Calculated properties

Crystal; Space group; System; Theory; Remark; Result
ligand-exchange pathway from TaH2I3 + SiH4 to TaH3I2 + SiH3I in the gas phase; -; -; r2SCAN-D4//ωB97X-D3(BJ); "not checked against measurements; the saddle lies below the separated products"; activation enthalpy ΔH‡ at 298 K for the singlet pathway from isolated reactants 81.9 kJ/mol
gaseous Hf(OMe)4; -; name: tetramethoxohafnium; binary-encounter-Bethe (BEB) theory on G0W0 levels//ωB97X-D3(BJ); not checked against measurements; "rate coefficient for ionization by electron impact (Maxwell–Boltzmann distribution, k_BT_e = 2 eV) 5.4e-16 m³/s; rate coefficient for ionization by electron impact (Maxwell–Boltzmann distribution, k_BT_e = 3 eV) 4.5e-15 m³/s; rate coefficient for ionization by electron impact (Maxwell–Boltzmann distribution, k_BT_e = 5 eV) 3e-14 m³/s; rate coefficient for ionization by electron impact (Maxwell–Boltzmann distribution, k_BT_e = 10 eV) 1.6e-13 m³/s"
the reaction Ru(EtCp)(dmpd)* → Ru(CH3C(CH2)CHC(CH2)CH2)(EtCp)* + H* on Ru(10-15) precovered with 5.9 CO per nm²; -; 1.69 nm² cell, dmpd: 2,4-dimethylpentadienyl; harmonic transition-state theory on optB88-vdW//rev-vdW-DF2; "the same calculation in rev-vdW-DF2 missed its lab check on clean surfaces' barriers; any barrier to entering the layer is left out; may be too fast, as any rise to the separated fragments isn't counted"; log10 of the reactive sticking coefficient at 300 °C, neglecting site blocking by the layer 0.0
β-Si3N4 (0001) with 6.0 NH2 and 6.0 NH per square nanometre, in which 6.0 NH2 per square nanometre have been exchanged for Cl; -; one impact of a neutral 25 eV Ar atom, normal incidence, aim point 0.1 Å from the highest-lying Si, line–atom distances 1.00 Å (Cl, 1.7 Å above top) and 0.10 Å (Si, 0.1 Å below top), 0 K slab; r2SCAN molecular dynamics; "not checked against measurements; one trajectory, not a mean"; number of substrate bonds left broken 0.00
hydroxylated m-ZrO2(-111) (4.5 bridging OH nm⁻²); -; reaction O-H* + Sn(NMe2)4 → O-Sn(NMe2)3* + HNMe2 (first ligand exchange), 1.33 nm² surface cell; r2SCAN+rVV10; not checked against measurements; "energy of the separated products relative to the separated reactants -1.80 eV; final-state energy with the by-product desorbed, referenced to the isolated reactants (best site found) -2.75 eV; E(adsorbed products before desorption) − E(separated reactants) -2.34 eV; energy required to desorb the gaseous product 0.54 eV"
F-43m InP containing 3.1×10²⁰ cm⁻³ of Sn_P defects (1.56% of P sites); -; periodic doping, neutral charge state, lattice vectors held at pristine r2SCAN+rVV10 values, SOC off; LAK on r2SCAN geometries; "not checked against measurements; its carriers are neither clearly free nor bound"; "magnetic moment per dopant atom 0.97 μB; magnetic moment of the tin atom 0.19 μB; magnetic moment on the neighbours of Sn 0.10 μB"
silicon vacancy near the interface of HfO2/SiO2 on Si0.75Ge0.25(001) coherently strained to Si; -; 3.1 Å into the Si0.75Ge0.25 from interface 1, its upper (001) face against SiO2; HISS; "one site in one model; a metastable level in HSE06; a nearby site is lower; a lower state of another sort isn't counted; the same calculation in HSE06 missed its lab check"; thermodynamic charge transition level ε(0/-1) referenced to the Si0.75Ge0.25 valence band maximum 0.46 eV
ferroelectric Pca2_1 ZrO2(001) film sandwiched between Mo(110) electrodes under short-circuit conditions; -; 8 cation planes thick, bcc Mo strained to fit the film, abrupt single-domain model, polarization counted from cubic fluorite, with 1 O removed for each outermost cation at its top interface, polarized toward the top interface; r2SCAN+rVV10; the same calculation in HSE06 missed its lab check; "electron Schottky barrier height with polarization pointing away from the interface 1.29 eV; electron SBH at the interface on the head side of the polarization vector 0.43 eV; Φp (P pointing away from the interface) 3.12 eV; p-type Schottky barrier with polarisation pointing towards the interface 3.99 eV"
IrSi; Pnma; vacancy-assisted Co migration, Si sublattice, paired with V_Si, lattice parameters b < a < c; DFT (r2SCAN); "this method missed its lab check; an upper bound"; activation energy of diffusion at a fixed vacancy concentration 0.51 eV
IrH(PF3)4* → IrH(PF3)3* + PF3* on CO-precovered Ir(111) (5.6 CO/nm²); -; 1.61 nm² surface supercell; harmonic transition-state theory on optB88-vdW//rev-vdW-DF2; "the same calculation in rev-vdW-DF2 missed its lab check on clean surfaces' barriers; an adsorbed state may be short-lived; no saddle was found on the path"; "log10 of the forward rate coefficient in s⁻¹ at 200 °C 3.4; log10 of the forward rate coefficient in s⁻¹ at 300 °C 5.1; log10 of the forward rate coefficient in s⁻¹ at 400 °C 6.3"
Mo vacancy near the interface of amorphous HfO2 on monolayer MoS2; -; 3.1 Å into the 2D MoS2 monolayer from interface 2, 6 S nearest neighbours; r2SCAN+rVV10; "one site in one model; the carrier is trapped on other atoms nearby; not converged with the cell's size; a broken-symmetry spin state; the same calculation in HSE06 missed its lab check"; "effective electron correlation energy, U_eff, of the defect in charge state +2 0.38 eV; effective electron correlation energy, U_eff, of the defect in charge state +1 0.09 eV"
interstitial hydrogen near the interface of a HfO2 layer on In-terminated InAs(001); -; 2.1 Å into the InAs from interface 1, the upper cation-terminated (001) face of InAs against HfO2, bonded to 1 As at charge +1, bonded to 1 In at charge -1; TASK; "one site in one model; shallow levels aren't counted"; charge state with the lowest formation energy at every Fermi level in the InAs gap 1 e